When ordered Ta$_{0.5}$Nb$_{0.5}$WS$_4$ (P$\bar{6}$m2) is calculated with TM, the density of states within about 0.4 eV of the Fermi level is 0.353 states/eV per atom.